First-principles data

When Bi2Au3Rb2Cs (R-3m, #166) is calculated with PBEsol+D3, the computed smallest direct gap is 1.067 eV.
We ran revTPSS on B3P2Sb (P3m1, #156) (-0.75% biaxial strain in the (0001) plane) and found that its energy relative to the unstrained cell is 1.754 meV/atom and its mean in-plane stress, positive in tension is -2.663 GPa.
When LiGeNO (R3m) is calculated with DFT (LDA), the volume is 10.5 Å³ per atom.
We ran DFT-r2SCAN on RbO (Cmce, #64) and found that its computed band gap is 2.53 eV.
We ran PET-OMat-S+D3(BJ) (machine-learned potential) on CoCaKH6 (F-43m, #216) and found that its bulk modulus is 40 GPa.
We ran TM on Cs2NaInBr6 (Fm-3m) and found that its computed band gap is 2.24 eV.
When CoPt2Ni (P2/m) (+2.4% biaxial strain in the (001) plane, other dimensions held) is calculated with WC, the net moment is 0.82 μB per atom.
When CdLi2SiSe4 (I-4, #82) (-0.8% uniaxial strain along [100]) is calculated with PET-OMat-S (machine-learned potential) (remark: without LO-TO splitting), the top optical phonon is 398 cm⁻¹.
We ran DFT-PBEsol on Cu2NaKTe2 (P-3m1, #164) and found that its energy of formation is -0.51 eV per atom.
We ran DFT (LDA) on Al4AsBi3 (Pmm2, #25) and found that its volume is 28.6 Å³ per atom.
We ran PET-OMAD-S (machine-learned potential) on TlRbS (R3m, #160) and found that its volume is 33.1 Å³ per atom.
When Tl3VSeS3 (R3m) is calculated with PBEsol+DMFT, the largest lasting moment of a d shell in the paramagnet is 0.038 μB and the largest instantaneous moment of a d shell is 1.736 μB.